Simulation summary

gaseous MoCl4(NMe2)⁺, cation of: tetrachloro(dimethylamido)molybdenum / ωB97M-V//ωB97X-D3(BJ) / ground-state multiplicity: 1
clean Ru(0001) vs. amorphous HfO2 with 6.7 OH/nm², initial uptake of tetrakis(dimethylamido)hafnium after the inhibitor butylphosphonic acid (100 Pa; a full layer wherever it stays), gas-phase precursor at a pressure of 10 Pa / transition-state theory on rev-vdW-DF2//r2SCAN+rVV10 (no better than guessing on published processes) (remark: this method missed its lab check on sticking probabilities; first steps on ideal surfaces, not a film's selectivity; one patch of a glass that a learned potential made; this approach missed its lab check on selectivity; uptake on HfO2 is rough; uptake on Ru(0001) may be too low) / log10 of the uptake rate ratio of Ru(0001) to HfO2 at 150 °C: -63.6 / log10 of the uptake rate ratio of Ru(0001) to HfO2 at 250 °C: -51.3
YRh5 in P6/mmm, r2SCAN-optimized geometry / GGA-PBEsol / G/A (ballistic) across (0001): 1.15 ×10¹⁵ S/m² / G/A (ballistic) across (10-10): 0.884 ×10¹⁵ S/m² / G/A (ballistic) across (11-20): 0.919 ×10¹⁵ S/m² / G/A (ballistic) across (10-11): 1.12 ×10¹⁵ S/m²
third transition state in the aqueous cleavage of the Si-N bond of Si(NH2)(OH)2-NHSiH3 (a cluster model of silicon nitride) by water, 3 further explicit waters, in pure water, associative path; at this point: H transfer / B3LYP-D4/C-PCM / internuclear distance of the scissile Si–N bond to the leaving group: 2.021 angstrom / imaginary frequency (absolute value): 608 1/cm
hydroxylated monoclinic HfO2(-111), with 2.3 terminal OH and 2.3 bridging OH per nm², C atom (in C2H6HfO2; bonded to 3 H and O; C-O 1.40 Å) of the adsorbed product of the step O-H* + O-Hf(OMe)3* → (O)2Hf(OMe)2* + MeOH (earlier: Hf(OMe)4 monomer binds at O-H and loses OMe as MeOH), coverage 0.76 per nm² / PBEsol ΔSCF on r2SCAN+rVV10 geometries (remark: its lab check passed, but had no case like this; the product may have lower forms) / C 1s core-electron binding energy (CEBE) from the adsorbate-free substrate's vacuum level on a scale anchored to one measured line: 291.74 eV
elemental silicon (Si) in Fd-3m, recoiling Si atom, PKA bonded to 4 Si, 144-atom supercell, T = 0 K, recoil about 3° off [111] and 3° from the direction to a bonded neighbor, impact parameter 0.1 Å with the Si atom 2.4 Å ahead, single trajectory at a PKA energy of 13.1 eV / r2SCAN molecular dynamics / primary knock-on atom (PKA) kinetic energy E_k at a simulation time of 36.44 fs: 0.98 eV / primary knock-on atom (PKA) kinetic energy E_k at a simulation time of 55.87 fs: 0.35 eV / primary knock-on atom (PKA) kinetic energy E_k at a simulation time of 84.31 fs: 0.03 eV
4H-carborundum, H(i)–H(i) complex, 4H host, defect with charge 0 and trigonal C3v symmetry / PBEsol at r2SCAN's lattice / bond length r(H–H) in the defect center: 0.779 angstrom
titanium trialuminide (Al3Ti) in I4/mmm, Strukturbericht D0_22 / r2SCAN meta-GGA (remark: not checked against measurements) / area-normalized bulk ballistic conductance G_bal/A along [11-1] at 300 K: 0.516 ×10¹⁵ S/m²
hydrogenated amorphous silicon (a-Si:H) containing 10% hydrogen (H12Si108 supercell), one Ar atom, at the TS in the bottleneck ring (12 Si) of one supercell, centered 1.52 Å from the nearest atom of the undistorted network, nearest contact 2.39 Å (Ar–H) / r2SCAN+rVV10 (remark: a learned potential made the glass; bonds of the glass change) / Bader effective charge of argon: -0.08 e / largest single-atom displacement of the glass network: 1.13 angstrom / strain energy stored in the glass: 3.40 eV
Co at the Σ5 (210)[001] symmetric tilt grain boundary in fcc Ir, substituting for Ir, 3.03 solute atoms per nm² / r2SCAN meta-GGA / minimum Co–Ir separation: 2.35 angstrom / Bader charge of the Co solute: 0.56 e / Δδ_n (normal expansion, relative to clean GB): -0.12 angstrom / magnetic moment at the Co solute site: 1.97 μB
gas-phase dissociation i-C3F7CN → (CF3)2CCN + F, parent molecule: heptafluoroisobutyronitrile / PBE0-D3(BJ)//ωB97X-D3(BJ) (remark: not checked against measurements) / bond cleavage energy at 0 K: 3.92 eV
amorphous SiO2 with 4.1 OH per 100 Å² of surface, reaction O-[C3H9Si]* + Mo(NMe2)4 → O-Mo(NMe2)3* + [C3H9Si]NMe2 (Mo(NMe2)4 = tetrakis(dimethylamido)molybdenum) at a full inhibitor layer of (dimethylamino)trimethylsilane (bound by SiMe3(NMe2) + H* → SiC3H9* + C2H7N; 2.8 per nm²), cell footprint 1.45 nm², gas pressure set to 10 Pa / transition-state theory on r2SCAN+rVV10 (remark: not checked against measurements; its electronic state is in doubt; one patch of a glass that a learned potential made; the slab has a lower form; with estimated vibrations) / common logarithm of the net per-site reaction rate in s⁻¹ at 150 °C, competition from other reactions ignored: -33.0 / common logarithm of the net per-site reaction rate in s⁻¹ at 250 °C, competition from other reactions ignored: -27.6 / common logarithm of the net per-site reaction rate in s⁻¹ at 350 °C, competition from other reactions ignored: -23.9
pristine (-111) facet of m-ZrO2, N atom (bonded to 2 H and C, and to Zr of the surface; donating an H bond to O) of intact adsorbed aniline, areal coverage of 0.75 per square nanometer / PBEsol ΔSCF on r2SCAN+rVV10 geometries (remark: not checked against measurements) / ΔBE(N 1s) vs. N bonded to 2 H and C in C6H5NH2(g): -0.04 eV
protolytic elimination of HCl from ScCl3 + CH3OH to form Sc(CH3O)Cl2 in the gas phase / collision-limit rate theory on PBE0-D3(BJ)//ωB97X-D3(BJ) (remark: the same calculation in ωB97M-V missed its lab check on rates; no saddle was found, and the real rate may be far lower; the pair may be trapped as a complex) / log10 rate constant (upper bound, cm3 molecule-1 s-1, 100 °C, high-P limit): -10.8 / log10 rate constant (upper bound, cm3 molecule-1 s-1, 200 °C, high-P limit): -10.4 / log10 rate constant (upper bound, cm3 molecule-1 s-1, 300 °C, high-P limit): -10.2 / log10 rate constant (upper bound, cm3 molecule-1 s-1, 400 °C, high-P limit): -10.0
Si3Ge (P-4m2) with Sb on 4.17% of the Si sites (1.5×10²¹ cm⁻³), ordered alloy, periodic array of neutral dopants, site beside 2 Si and 2 Ge, at the undoped r2SCAN lattice, site symmetry mm2, no spin-orbit coupling / r2SCAN meta-GGA (remark: not checked against measurements) / calculated host bandgap before doping: 0.553 eV
clean (10-10) facet of AlN, etch step SOCl2(g) → Cl (on 1 Al) + SOCl (on 1 Al and 1 N) (SOCl2 breaking its S-Cl bond), 0.93 nm² surface cell / r2SCAN+rVV10 (remark: charges from the smooth valence density) / total Bader charge of the gas-derived atoms in the adsorbed product state: -0.61 e